Computed values

- Sr2TiRuO6 in Fm-3m: r2SCAN (remark: doubtful: the cell and its end members may not have kept one structure) mixing energy relative to SrTiO<sub>3</sub> and SrRuO<sub>3</sub> in the Pm-3m structure -27.00 meV atom⁻¹